a single Mg adatom on Mo(110), unreacted with the surface
functional: r2SCAN+rVV10
remark: this method missed its lab check
binding energy against the free atom (positive if bound): 2.31 eV

single titanium adatom on the clean (100) surface of germanium with a p(2×2) buckled-dimer reconstruction, including any reaction with the surface
functional: HSE06+D3(BJ)//r2SCAN+rVV10
remark: the same calculation in r2SCAN+rVV10 missed its lab check; an atom lies within the surface; it reacts with the surface, and a lower structure may well be missing; the program warned about an electronic state
binding energy against the free atom (positive if bound): 4.88 eV

a single Sn adatom on bare β-Si3N4(0001), unreacted with the surface
functional: PBEsol
remark: the same calculation in r2SCAN+rVV10 missed its lab check; the program warned about an electronic state; the surface is metastable, as it has a lower form
binding energy against the free atom (positive if bound): 4.13 eV

Au monomer on monolayer MoSe<sub>2</sub>, unreacted with the surface
functional: rev-vdW-DF2
remark: the same calculation in r2SCAN+rVV10 missed its lab check
binding energy against the free atom (positive if bound): 0.94 eV

Re on 1L 1T-HfS<sub>2</sub> (one adsorbed atom), unreacted with the surface
functional: HSE06+D3(BJ)//r2SCAN+rVV10
remark: the same calculation in r2SCAN+rVV10 missed its lab check
binding energy against the free atom (positive if bound): 3.55 eV

single Au adatom on α-cristobalite SiO2(101) with 2.4 OSiMe3 and 2.4 OH per nm², unreacted with the surface
functional: HSE06+D3(BJ)//r2SCAN+rVV10
remark: the same calculation in r2SCAN+rVV10 missed its lab check; may include a change of the surface itself; an atom lies within the surface
binding energy against the free atom (positive if bound): 0.52 eV

a single Nb adatom on bare TiC(100), unreacted with the surface
functional: RPBE
remark: the same calculation in r2SCAN+rVV10 missed its lab check
binding energy against the free atom (positive if bound): 4.27 eV

Bi/Al(111) (single adatom), unreacted with the surface
functional: PBEsol
remark: the same calculation in r2SCAN+rVV10 missed its lab check
binding energy against the free atom (positive if bound): 3.24 eV

Sb/Co(0001) (single adatom), unreacted with the surface
functional: RPBE
remark: the same calculation in r2SCAN+rVV10 missed its lab check
binding energy against the free atom (positive if bound): 3.26 eV

single Re adatom on Si(111) with one CH<sub>3</sub> on each top Si atom, unreacted with the surface
functional: PBEsol
remark: the same calculation in r2SCAN+rVV10 missed its lab check; rests on an intact structure that is metastable against reacting with the surface
binding energy against the free atom (positive if bound): 0.08 eV

Zn/Ir(111) (single adatom), unreacted with the surface
functional: RPBE
remark: the same calculation in r2SCAN+rVV10 missed its lab check
binding energy against the free atom (positive if bound): 1.17 eV

Mn adatom on bare MgO(100), unreacted with the surface
functional: HSE06+D3(BJ)//r2SCAN+rVV10
remark: the same calculation in r2SCAN+rVV10 missed its lab check
binding energy against the free atom (positive if bound): 0.89 eV